First-principles data

At the r2SCAN level, VRu₂ (space group Immm) (+1.6% biaxial strain in the (100) plane) shows a first-shell Ru bond distance (max.) of 2.773 Å and a relative change in the (100) interplanar spacing of -1.330 %. According to r2SCAN, RuAl₂ (space group Fddd) (-2% biaxial strain in the (001) plane) has a first-shell Ru bond distance (max.) of 2.661 Å and a relative change in the (001) interplanar spacing of 0.988 %. At the r2SCAN level, Ti₂RuSi₂ (space group Immm) (-0.8% biaxial strain in the (001) plane) shows a first-shell Ru bond distance (max.) of 2.326 Å and a relative change in the (001) interplanar spacing of 0.463 %. According to HSE06, FeRu₃Ga₁₂ (space group Amm2) (+1.2% biaxial strain in the (001) plane) has a first-shell Ru bond distance (max.) of 2.909 Å and a relative change in the (001) interplanar spacing of -0.662 %. At the r2SCAN level, RuPtO₄ (space group Cmmm) (-1.2% biaxial strain in the (001) plane) shows a first-shell Ru bond distance (max.) of 1.977 Å and a relative change in the (001) interplanar spacing of 0.840 %. At the r2SCAN level, Sr₂Ru₂NiIrAs₄ (space group C222) (-3.6% biaxial strain in the (010) plane) shows a first-shell Ru bond distance (max.) of 2.398 Å and a relative change in the (010) interplanar spacing of 4.727 %. At the r2SCAN level, Ta5Ru (space group Cmmm) (+1.5% uniaxial strain along [100]) shows a first-shell Ru bond distance (max.) of 2.852 Å and a mean transverse normal strain of -0.480 %. At the r2SCAN level, Ta2NbWRu2 (space group Cmmm) (-1.5% uniaxial strain along [001]) shows a first-shell Ru bond distance (max.) of 3.231 Å and a mean transverse normal strain of 0.489 %.